{"compound": "bare Cu(111) slab", "system": "reaction C2H5S* + H2O → EtSH + OH* at a full inhibitor layer of ethanethiol (bound by EtSH → C2H5S* + ½ H2; 6.1 per nm²), 1.48 nm² cell", "method": "r2SCAN+rVV10", "Bader charge of the reacting S atom at the transition state [e]": -0.28, "Bader charge of the reacting O atom at the transition state [e]": -1.18, "Bader charge of the reacting H atom at the transition state [e]": 0.31}
{"compound": "amorphous In-Zn mixed oxide with a molar In-to-Zn ratio of 1:5", "system": "O atom (bonded to 4 Zn; 3.29 Å from the defect) at interstitial H (charge -1; as a hydroxyl; nearest metals In at 2.3 Å, Zn at 2.4 Å, Zn at 2.5 Å, Zn at 2.5 Å and Zn at 2.6 Å)", "method": "r2SCAN", "remark": "not checked against measurements; a learned potential made the glass; metals trap two of the electrons, and in HSE06 such forms are almost never as stable as charge +1; without the cell's charged background, about 0.2 eV higher per unit of positive charge; with the core hole its sign may differ", "initial-state O 1s binding-energy shift (relative to its element's mean in the defect-free film) [eV]": -0.02, "initial-state O 1s binding-energy shift (relative to the same atom without the defect) [eV]": -0.14}
{"compound": "Gd:ZrO2 in the antipolar Pbca phase, 6.25 cation% Gd, with compensating V_O on 1.56% of O sites", "system": "clamped to the polar phase's (111) plane at +2% biaxial strain, in its own lowest orientation, one quasi-random Zr30Gd2O63 cell", "method": "r2SCAN", "remark": "not checked against measurements", "shortest edge of the pseudocubic cell [Å]": 5.121, "middle edge of the pseudocubic cell [Å]": 5.171, "longest edge of the pseudocubic cell [Å]": 5.319}
{"compound": "aqueous-phase oxidation of InCl2(H2O)-PH2 (a model cluster for InP) with Br2 at the In-P bond", "system": "3 further explicit waters, etchant at 1 mol/L, multistep oxidation", "method": "LC-ωPBE-D3(BJ)/SMD//B3LYP-D4", "remark": "this method missed its lab check; rough, as its top isn't a saddle; the metal has fewer neighbors than in many solids, so may react far more easily than its film; the metal may hold too few waters; ωB97M-V's barriers on metals are below measured ones", "Gibbs energy barrier at 25 °C (largest rise from the reactants or any minimum reached first) [kJ/mol]": 18.2, "log10 of the Eyring rate per bond in s⁻¹ (25 °C, 1 mol/L of etchant)": 9.6}
{"compound": "silylation channel of the gas-phase InF3 + SiH4 reaction leading to In(SiH3)F2 + HF", "method": "ωB97M-V//ωB97X-D3(BJ)", "remark": "not checked against measurements", "reaction enthalpy at 298 K [kJ/mol]": -20.2, "Gibbs energy of reaction at 100 °C and 1 bar [kJ/mol]": -24.8, "Gibbs energy of reaction at 200 °C and 1 bar [kJ/mol]": -25.8, "Gibbs energy of reaction at 300 °C and 1 bar [kJ/mol]": -26.9, "Gibbs energy of reaction at 400 °C and 1 bar [kJ/mol]": -28.1}
{"compound": "single Ru adatom on Mo(110) with Pd in a quarter of its top layer", "method": "r2SCAN+rVV10", "remark": "the added element's arrangement is assumed", "energy change on exchange with a surface atom [eV]": -0.688}
{"compound": "amorphous oxide with a metal composition of In:Ga:Zn = 2:1:1", "system": "O atom (neighbours In at 2.08 Å (which has 6 O), In at 2.16 Å (5 O), In at 2.26 Å (5 O), In at 2.26 Å (6 O)), defect-free, quenched sample 3", "method": "r2SCAN", "remark": "not checked against measurements; a learned potential made the glass", "initial-state O 1s binding-energy shift (relative to its element's mean in the defect-free film) [eV]": 0.19}
{"compound": "a-SiO2 with a surface OH coverage of 4.1 per nm²", "system": "reaction O-H* + MoCl5 → O-MoCl4* + HCl at a full inhibitor layer of ethanol (bound by EtOH + OH* → C2H5O* + H2O; 3.4 per nm²), 1.45 nm² cell", "method": "r2SCAN+rVV10", "remark": "one patch of a glass that a learned potential made; the slab has a lower form", "Bader charge of the reacting O atom at the transition state [e]": -1.36, "Bader charge of the reacting H atom at the transition state [e]": 0.52, "Bader charge of the reacting Mo atom at the transition state [e]": 2.18, "Bader charge of the reacting Cl atom at the transition state [e]": -0.46}
{"compound": "ligand dissociation step Al(CH3CH(CH2)CH3)(CH3O)_ads → Al(CH3CH(CH2)CH3)_ads + CH3O_ads on the Al-terminated Al3Ta(110) slab", "method": "harmonic transition-state theory on r2SCAN+rVV10//rev-vdW-DF2", "remark": "the same calculation in rev-vdW-DF2 missed its lab check on barriers", "log10 of the forward rate constant in s⁻¹ (200 °C)": 2.7, "log10 of the forward rate constant in s⁻¹ (300 °C)": 4.3, "log10 of the forward rate constant in s⁻¹ (400 °C)": 5.5, "log10 of the backward rate constant in s⁻¹ (300 °C, per site at unit coverages)": 10.3}
{"compound": "slab model of the orthorhombic Pca21 HfO2 (001) surface (free-standing, 6 cation layers)", "system": "polar axis c, with 2 H2O taken up on each face per 26 Å² cell, faces named by its polarization as cut", "method": "HSE06 on r2SCAN+rVV10 geometries", "remark": "not checked against measurements; the film left that phase as it relaxed, and what it became depends on the search", "excess energy per surface area (mean of both faces, relative to the crystal and free H2O at 0 K) [J/m²]": -0.101, "energy relative to the bulk monoclinic (P21/c) phase and free H2O at 0 K [meV per cation]": 44.8}
{"compound": "CCHCHCHCO(a) → CHCHCHC(a) + CO(a) on the nickel (111) surface", "method": "r2SCAN+rVV10//rev-vdW-DF2", "remark": "not checked against measurements", "reaction energy (each species adsorbed separately) [eV]": -0.56}
{"compound": "the reaction SiHBr3* → SiHBr2* + Br* on Si-terminated hexagonal MoSi2(10-11)", "method": "harmonic transition-state theory on rev-vdW-DF2", "remark": "this method missed its lab check on barriers; the saddle is mainly another motion than the bond's breaking; further bonds break past the saddle", "log10 of the forward rate constant in s⁻¹ (200 °C)": 9.7, "log10 of the forward rate constant in s⁻¹ (300 °C)": 10.2, "log10 of the forward rate constant in s⁻¹ (400 °C)": 10.5, "log10 of the reaction probability per collision from the gas (300 °C)": -2.5}